DFT-PBEsol gives an Al_Ge center (site 2 of 3) in ordered Sn0.125Ge0.75Si0.125 (I-4, no. 82) (substituted fraction x = 1/24) a theoretical energy gap between occupied and unoccupied states of 0.000 eV.
DFT-r2SCAN gives P substituting for Si in Ni2SiO4 (Fd-3m) (1 in 8) a net spin magnetic moment per cell of 31 μB and a maximum local spin moment of 1.677 μB.